When the reaction GeH4(g) + Cl* → H* + GeH3Cl(g) (exchange with a surface group; the two bonds swap partners) at a surface Ge atom on Cl/Ge(001)-(2×1) (cell cross-section 2.56 nm² parallel to the surface) is calculated with HSE06-D3(BJ)//r²SCAN+rVV10 (remark: not checked against measurements), the barrier height referenced to the adsorbed state is 1.22 eV, the apparent barrier referenced to separated reactants is 1.03 eV, the reverse barrier from the adsorbed products is 1.30 eV and the maximum uphill energy along the full pathway through desorption, from any state to any later one is 1.22 eV.
We ran PBE0-D3(BJ)//ωB97X-D3(BJ) on the gas-phase dissociative ionization e⁻ + RhF(NH2) → Rh(NH2) + F⁺ + 2 e⁻ (remark: not checked against measurements; a ground state's spin is unsure) and found that its thermochemical threshold E_th(0 K) is 21.64 eV.